At the r²SCAN level, NiGa2Se4 in P1 shows a D_calc of 5.13 g/cc and an atomization energy per atom of 3.49 eV per atom.

According to r²SCAN, NaCuF4 in C2/m has a D_calc of 3.59 g/cc and an atomization energy per atom of 3.52 eV per atom.

At the r2SCAN+rVV10 level, Mg5O4F2 in P-3m1 shows a D_calc of 3.46 g/cc, a ΔE vs. competing phases of 39 meV/atom and an atomization energy per atom of 5.24 eV per atom.

At the GGA-PBE level, Cs6CaP2Te in R-3m shows a D_calc of 3.14 g/cc, a ΔE vs. competing phases of 121 meV/atom and an atomization energy per atom of 2.06 eV per atom.